DFT results

Formula, Space group, System, Theory, Remark, Result
alpha-aluminum oxide, R-3c, "aluminum vacancy (VAl), spin-polarized, total moment 3 μB at charge state +2 and 2 μB at charge state +1", HISS, the same atoms are lower as another defect; such values missed their lab check, emission width at 0 K (electron capture at charge +2) 0.83 eV
bare Al(111), -, "reaction MoF6 → MoF5* + F* (dissociative adsorption), 1.10 nm² cell", r2SCAN+rVV10, this method missed its lab check on barriers; a barrierless path may exist, activation barrier (from the adsorbed state) 0.21 eV; transition-state energy (relative to the separated reactants) -3.43 eV; reverse barrier 0.11 eV
calcium monosilicide (CaSi), Cmcm, "off-stoichiometric, +0.2 at.% Si", PBEsol + dilute-defect thermodynamics, the same calculation in r2SCAN missed its lab check on diffusion in compounds; a lower path may exist, "effective activation energy at 300 °C of diffusion by the Si vacancy, formation plus migration (along b) 6.05 eV; effective activation energy at 300 °C of diffusion by the Ca antisite-vacancy pair, formation plus migration (along b) 9.90 eV; effective activation energy at 300 °C of diffusion by the Si antisite-vacancy pair, formation plus migration (along b) 1.33 eV; effective activation energy at 300 °C of diffusion by the divacancy, formation plus migration (along b) 4.90 eV; effective activation energy at 300 °C of diffusion by the Ca interstitial, formation plus migration (along b) 5.95 eV; effective activation energy at 300 °C of diffusion by the Si interstitial, formation plus migration (along b) 1.80 eV"
an adlayer of CHC on Al/Ru-terminated RuAl(110), -, 1.01 nm² cell, rev-vdW-DF2, -, work function (6.9 per nm²) 4.33 eV; mean Bader charge per adsorbate (6.9 per nm²) -1.04 e; work function (7.9 per nm²) 4.60 eV; mean Bader charge per adsorbate (7.9 per nm²) -1.09 e
a-InGaZnO4 (cooling rate 270 K/ps), -, "O atom (bonded to 2 In, 1 Ga and 1 Zn; 3.52 Å from the defect) at interstitial H (charge -1; as H on metal; nearest metals In at 1.8 Å, Zn at 2.1 Å, In at 2.8 Å, Ga at 3.1 Å and Zn at 3.3 Å)", HSE06 on r2SCAN geometries, such values missed their lab check; a learned potential made the glass; usually not the lowest form at this charge; includes a lasting rearrangement of the glass, quadrupole coupling C_Q of ¹⁷O 2.72 MHz
clean ruthenium (0001) surface, -, "reaction C5HF6O2* + H2 → Hhfac + H* at a full inhibitor layer of hexafluoroacetylacetone (enol) (bound by Hhfac → C5HO2F6* + ½ H2; 2.5 per nm²), cell footprint 1.57 nm²", optB88-vdW//r2SCAN+rVV10, r2SCAN+rVV10 missed its lab check on layers' densities and losses; the adsorbed molecule has a nearly broken bond, activation barrier (from the adsorbed state) 0.48 eV
gas-phase reaction MoOF4 + SiCl(OSiH3)3 → Mo(OSi(OSiH3)3)ClF4, -, second reactant: a molecular model of a chloride; surface modeled: silica, ωB97M-V//ωB97X-D3(BJ), not checked against measurements, "activation enthalpy at 298 K (from separated reactants, singlet path) 116.2 kJ/mol"
one Ar atom on free-standing pristine hexagonal bilayer SiO2, -, -, rev-vdW-DF2 on r2SCAN+rVV10 geometries, r2SCAN+rVV10 missed its lab check on the few such cases measured, "adsorption energy (in its physisorption well, negative if bound) -0.101 eV; energy relative to the free gas (in its well within the opening) 0.098 eV"
process AsH2(SiH3)(g) + e⁻ → AsH(SiH3)(g) + H⁺(g) + 2e⁻, -, -, ωB97M-V//ωB97X-D3(BJ), not checked against measurements, thermochemical threshold energy at 0 K 16.53 eV
amorphous In-Zn mixed oxide with a molar In-to-Zn ratio of 1:5, -, "Zn atom (neighbours O at 1.97, 2.02, 2.03 and 2.10 Å; H at 1.67 Å; nearest metal Zn at 2.73 Å; 1.67 Å from the defect) at interstitial H (charge 0; as H on metal; nearest metals Zn at 1.7 Å, Zn at 1.7 Å, Zn at 2.5 Å, Zn at 2.9 Å and Zn at 3.0 Å)", LAK on r2SCAN geometries, a learned potential made the glass; the structure isn't a minimum in HSE06; this form is never the stable one in HSE06, net s spin on the atom (in its PAW sphere) -0.007 electrons; net p spin on the atom (in its PAW sphere) 0.012 electrons; net d spin on the atom (in its PAW sphere) 0.077 electrons
gas-phase ion-pair dissociation e⁻ + MnOF → MnF⁺ + O⁻ + e⁻, -, -, CCSD(T)//ωB97X-D3(BJ), not checked against measurements, thermochemical threshold energy at 0 K 10.62 eV
CH3/Ir(111), -, -, detailed balance with unit sticking on r2SCAN+rVV10//rev-vdW-DF2, the same calculation in rev-vdW-DF2 missed its lab check on binding energies, log10 of the desorption rate constant in s⁻¹ (200 °C) -6.0; log10 of the desorption rate constant in s⁻¹ (300 °C) -2.2; log10 of the desorption rate constant in s⁻¹ (400 °C) 0.4
clean monoclinic HfO2(-111) surface, -, "C atom (in C4H12NSi; bonded to 3 H and C; one of 3 alike) of reacted SiH2(NHtBu)2 (split into C4H12NSi (on Hf and O) and C4H10N (on Hf)), adsorbed at a surface density of 0.76 × 10¹⁴ per cm²", r2SCAN ΔSCF on r2SCAN+rVV10 geometries, "its lab check passed, but had no case like this; other products may be lower", "core-level C 1s binding energy (from the vacuum level of the adsorbate-free surface, calibrated to one measured line) 290.44 eV"
low-cristobalite SiO2(101) carrying 4.9 single silanol (≡Si–OH) sites per nm², -, "etch step (*O)3SiCl + HF(g) + H2O(g) → (*O)3SiF + HCl(g) + H2O(g) (HF replacing Cl, with H2O as the proton's relay), computational cell spanning 1.63 nm² in the surface plane", transition-state theory on r2SCAN+rVV10, this method missed its lab check on barriers, "log10 of the rate constant of crossing the barrier in s⁻¹ (from the adsorbed state, 25 °C) -4.9; log10 of the rate constant of crossing the barrier in s⁻¹ (from the adsorbed state, 250 °C) 2.0; log10 of the rate constant of crossing the barrier in s⁻¹ (from the adsorbed state, 600 °C) 5.6"
"Si(100)-2×1 surface saturated with H–Si–Si–OH dimers, all oriented the same way within a row", -, "O atom (in O3Ru; bonded to Ru, and to Si of the surface; accepting an H bond from O) of reacted RuO4 (split into O2Ru (on Si) and 2 × O (on Si)), adsorbed at a surface density of 0.85 × 10¹⁴ per cm²", PBEsol ΔSCF on r2SCAN+rVV10 geometries, "not checked against measurements; other products may be lower; less sure, as electrons probably drifted into a level that the hole pulls down", core-level O 1s binding-energy shift (relative to O bonded to Ru in gaseous RuO4) -4.80 eV
4H-silicon carbide, -, "complex formed by silicon-site arsenic and an interstitial hydrogen atom (As_{Si}–H_{i}), 4H polytype, charge 0, Cs symmetry, local vibrational mode: the highest of 3", r²SCAN, -, harmonic wavenumber 1495 cm-1; harmonic wavenumber (D in place of the defect's H) 1094 cm-1
regular Hf-O bonding site near the all-amorphous interface of HfO2 on InGaZn4O7, -, "0.9 Å into the amorphous HfO2 from interface 1, total charge 0, reaction: Hf-O + H2 → Hf-H + H-O", HSE, one path at one site in one model; an end point may not be fully relaxed; the path dips below its start; not checked against measurements, reaction energy (final less initial state) -0.11 eV
Mo(CH3)Cl3* + H* → MoCl3* + CH4* step on the (110) surface of Mo, -, -, harmonic transition-state theory on rev-vdW-DF2, "this method missed its lab check on barriers; a bond is so stretched that an adsorbate may be little more than its pieces; probably too high; only an estimate, as no saddle converged; further bonds break past the saddle", "log10 of the forward rate constant in s⁻¹ (200 °C, per site at unit coverages) 1.9; log10 of the forward rate constant in s⁻¹ (300 °C, per site at unit coverages) 4.1; log10 of the forward rate constant in s⁻¹ (400 °C, per site at unit coverages) 5.6"
"amorphous mixed oxide of indium, gallium and zinc in the atomic proportions 5:1:3", -, "In atom (bonded to 5 O; 2.90 Å from the defect) at interstitial H (charge -1; as a hydroxyl; nearest metals Zn at 2.4 Å, In at 2.6 Å, In at 2.7 Å, In at 2.7 Å and In at 2.8 Å)", r²SCAN, "such values missed their lab check, which had only other elements; a learned potential made the glass; it may ionize in a larger cell; metals trap two of the electrons, and in HSE06 such forms are almost never as stable as charge +1", quadrupole coupling C_Q of ¹¹⁵In -199 MHz; field-gradient asymmetry η 0.37
reaction 4/3 CoAl(s) + CoCp(CO)2(g) → 2/3 Al2O3(s) + 7/3 Co(s) + 23/4 C(s) + 5/4 CH4(g), -, -, RPBE//rev-vdW-DF2, "this method missed its lab check, putting depositions too far uphill", electronic reaction energy -6.09 eV; reaction free energy with each gas at 1 bar (200 °C) -5.61 eV; reaction free energy with each gas at 1 bar (300 °C) -5.51 eV; reaction free energy with each gas at 1 bar (400 °C) -5.40 eV
hydrogenated amorphous silicon carbon nitride (SiCN:H) with 39 at.% H (model composition Si36N22C28H54), -, "one Xe atom, lowest-energy site in one cell, centered 2.79 Å from the nearest atom of the pristine glass, shortest contact Xe–H 2.84 Å", r2SCAN on r2SCAN+rVV10 geometries, not checked against measurements; the glass is a bond-switching model, "solution energy (from the free gas, negative if bound) -0.04 eV"
Eu-substituted polar orthorhombic Hf0.5Zr0.5O2 with Eu on 18.8% of cation sites and 4.69% of the O sites vacant to compensate it, -, "fully relaxed, single Hf13Zr13Eu6O61 SQS", r2SCAN+rVV10, the polar phase is strongly distorted; a more distorted form of the stress-free polar phase is lower, effective coordination number of Eu 6.7; mean bond length of Eu 2.327 Å; effective coordination number of Hf 6.5; mean bond length of Hf 2.124 Å; effective coordination number of Zr 6.3; mean bond length of Zr 2.136 Å
SiO2 on Si0.75Ge0.25(001) strained to Si, -, Si atom (bonded to 3 O at 1.63 to 1.64 Å and 1 Si at 2.27 Å; 1.1 Å from the defect's centre; 0.3 Å into the Si0.75Ge0.25 from the interface) at a regular Si-Si bond (charge 0; 1.4 Å into the Si0.75Ge0.25 from the interface) in a stack, r2SCAN ΔSCF on HSE06 geometries, atoms' shifts narrowly missed their lab check; one small model of the interface; the alloy is an ordered stand-in; atoms move off their sites; the frozen core made Si's shifts 12% too large in test molecules, core-level Si 2p binding-energy shift (relative to the mean line inside the Si0.75Ge0.25 without the defect) 2.67 eV
Y-substituted polar orthorhombic ZrO2 with Y on 6.25% of cation sites and 1.56% of the O sites vacant to compensate it, -, "(111) film, +2% biaxial strain, Zr30Y2O63 SQS cell, homogeneous polarization switching with polar and spacer layers interchanged", r2SCAN+rVV10, -, volume per cation site (at the transition state) 34.80 Å³; calculated band gap (at the transition state) 4.0 eV
"Ru(0001), with a full layer of H in fcc hollows versus amorphous HfO2 with 6.7 OH per nm²", -, "initial uptake of MoO2Cl2 with no inhibitor, partial pressure of the precursor: 10 Pa", transition-state theory on r2SCAN+rVV10 (no better than guessing on published processes), "this method missed its lab check on sticking probabilities; first steps on ideal surfaces, not a film's selectivity; one patch of a glass that a learned potential made; the limits are for a further step that takes 1 s or no time; this approach missed its lab check on selectivity; uptake on H-covered Ru may be too low", lower limit of log10 of the uptake rate on H-covered Ru over that on HfO2 (250 °C) -14.4; lower limit of log10 of the uptake rate on H-covered Ru over that on HfO2 (400 °C) -14.9; lower limit of log10 of the uptake rate on H-covered Ru over that on HfO2 (550 °C) -15.2; upper limit of log10 of the uptake rate on H-covered Ru over that on HfO2 (250 °C) -9.6; upper limit of log10 of the uptake rate on H-covered Ru over that on HfO2 (400 °C) -8.3; upper limit of log10 of the uptake rate on H-covered Ru over that on HfO2 (550 °C) -7.5
"H interstitial (H_i) near the interface, o-Hf0.5Zr0.5O2(100) on a-SiO2", -, "2.7 Å into the amorphous SiO2 from interface 2, bonded to 1 O at charge +1, bonded to 1 Si + 1 Zr at charge -1, Fermi level at the VBM of orthorhombic Hf0.5Zr0.5O2, against H2 molecules", HISS, one site in one model; not checked against measurements, formation energy (charge 0) 2.26 eV
dissociation of adsorbed AlF2I into AlFI* and F* on Al-terminated Al3Ta(110), -, -, optB88-vdW//rev-vdW-DF2, the same calculation in rev-vdW-DF2 missed its lab check; the top lies below the separated reactants or products, activation barrier from the adsorbed reactant 0.76 eV; energy of the transition state relative to the gas-phase reactant -1.78 eV
Cd3In, Pm-3m, r2SCAN-relaxed structure, LAK + Boltzmann transport with a constant mean free path, not checked against measurements; the lattice has imaginary phonons at 295 K in one or more functionals, "transverse orbital magnetoresistance Δρ/ρ (averaged over three axes, with field times mean free path at 100 T nm) 2.6 %; transverse orbital magnetoresistance Δρ/ρ (averaged over three axes, with field times mean free path at 1000 T nm) 52 %; longitudinal orbital magnetoresistance Δρ/ρ (averaged over three axes, with field times mean free path at 100 T nm) 2.2 %; longitudinal orbital magnetoresistance Δρ/ρ (averaged over three axes, with field times mean free path at 1000 T nm) 37 %"
parallel bilayer of CdI2-type ZnCl2 on H-MoTe2 sliding from AbA BcA to AbA CaB stacking, -, "site order bottom to top, uppercase = anion, coherently strained layers", r2SCAN+rVV10, "not checked against measurements; rough, as the fitted sliding curve is poor; the shear stress is rough", peak interlayer shear stress (out of AbA BcA stacking) 303 MPa
"ClF3 adsorbed on a bare NiSi(010) slab, Pnma convention with the shortest lattice constant along b", -, "coverage 0.89 per nm², reacted: split into Cl (on Si) and 3 × F (on Si), 3 Cl-F bonds opened", r2SCAN+rVV10, "the thin slab distorts; the surface is metastable, as it has a lower form", shortest bond from adsorbate Cl to surface Si 2.06 Å; shortest bond from adsorbate F to surface Si 1.60 Å
amorphous In-Ga oxide (In:Ga = 1:2), -, "O atom (bonded to 2 In and 2 Ga; 3.79 Å from the defect) at interstitial H (charge -1; as a hydroxyl; nearest metals In at 2.6 Å, In at 2.7 Å, Ga at 2.9 Å, Ga at 3.0 Å and Ga at 3.2 Å)", LAK on r2SCAN geometries, "such values missed their lab check; a learned potential made the glass; metals trap two of the electrons, and in HSE06 such forms are almost never as stable as charge +1; includes a lasting rearrangement of the glass", quadrupole coupling C_Q of ¹⁷O 1.89 MHz
pseudomorphic Ti on Au(111), -, -, rev-vdW-DF2, the same calculation in r2SCAN+rVV10 missed its lab check on wetting, "energy per atom to add monolayer 1 from the unstrained bulk metal (negative if it wets) 0.30 eV; energy per atom to add monolayer 2 from the unstrained bulk metal -0.25 eV; energy per atom to add monolayer 3 from the unstrained bulk metal 0.08 eV; change in surface energy from the first monolayer, against the bulk metal 0.64 J/m²; binding energy per atom of the first monolayer against free atoms (positive if bound) 5.09 eV; energy per atom to bury the first monolayer under the substrate's top layer -1.00 eV"